Simulation summary

Crystal	Space group	System	Functional	Remark	Result
Hf8Sn	I4/mmm	(100) facet, 18.9 Å film	vdW-DF-C09	doubtful: it includes the strain energy of another functional's geometry	E_surf 2.45 J/m²
As3V5	C2/c	Ge incorporated on the As sublattice (Ge(As)) (next to 2 As and 8 V), 1 in 12	HSE06	doubtful: the average over energy may be far from the value at the Fermi level itself, and can even change the other way	density of electronic states g(E) within roughly 0.4 eV on either side of the Fermi level 0.398 states/eV per atom
Ti2Co2Cu	P4/mbm	-	GGA-PBEsol	-	density of electronic states g(E) within roughly 0.2 eV on either side of the Fermi level 0.841 states/eV per atom; arithmetic mean of the Voigt and Reuss shear moduli 64.44 GPa; Young's modulus (Voigt–Reuss–Hill average) 172.4 GPa; C11 245.4 GPa; C12 148.7 GPa; C13 138.2 GPa
Pt3Ag	I4/mmm	Pb substituting for Ag, 11.1% Pb	r²SCAN	-	density of electronic states g(E) within roughly 0.4 eV on either side of the Fermi level 1.037 states/eV per atom